CoSc₃B₂C₂ [Imm2], -1% biaxial strain in the (010) plane by DFT (PBEsol) → unit-cell parameter a 3.443 Å, unit cell dimension b 4.455 Å, c lattice constant 12.01 Å, density ρ 4.316 g/cm³, average nearest-neighbor distance ⟨d_NN⟩ 1.905 Å, shortest center-to-vertex distance in the Co coordination polyhedron 2.057 Å
FePt₂Ni intermetallic [P4/mmm], +1% uniaxial strain along [001] by DFT (PBEsol) → unit-cell parameter a 3.798 Å, c lattice constant 3.666 Å, density ρ 15.85 g/cm³, average nearest-neighbor distance ⟨d_NN⟩ 2.639 Å, shortest center-to-vertex distance in the Ni coordination polyhedron 2.639 Å, longest Ni bond length in the first coordination shell 2.685 Å [measured: unstrained FePt2Ni (ferronickelplatinum, P4/mmm): a = 3.871, c = 3.635 Å, density 15.39 g/cm³]